First-principles data

| Formula | Space group | Method | G [GPa] | Tensile modulus [GPa] |
|---|---|---|---|---|
| monoclinic silver iron molybdenum oxide (AgFeMo2O8) | No. 13 | r2SCAN+U | 39 | 105 |
| Cs2Cd3Te4 | Ibam | r2SCAN+rVV10 | 10 | 26 |